Calculated properties

[r2SCAN meta-GGA] orthorhombic In6Ga2As4Sb3P [#42]: energy of mixing ΔE_mix (reference states: In3GaAs2Sb2 and In3GaAs2P2, both in space group Pmm2) = 3.998 meV/atom